Simulation summary

crystal; space group; case; method; remark; ionisation energy [eV]; measured
Bi2BrCl5; -; sheet; optB88-vdW; doubtful; 7.9; -
wurtzite GaP; P63mc; (11-20) surface, 9.7 Å film; revPBE; -; 5.4; GaP (F-43m): ionisation energy = 6 eV (approximate)